[hybrid DFT (HSE06)] Zn on Si's site near the interface of amorphous SiO2 on amorphous InGaZnO4, 5.3 Å into the amorphous SiO2 from interface 1, at a site bonded to 4 O (remark: one site in one model; a metastable level; this method missed its lab check): vertical transition level relative to the a-InGaZnO₄ valence band maximum, q = -2 → -1 = 1.55 eV, reorganization energy in the final charge state, q = -2 → -1 = 0.95 eV, ΔQ = (Σ m_i ΔR_i²)^½ between charge states -1 and -2 = 5.6 amu^½ Å